DFT results

Formula & Symmetry & Method & Energy relative to the CuPt type structure [meV/atom] \\
\hline
L10 NiFe & P4/mmm, #123 & EAM (force field) & -167.2 \\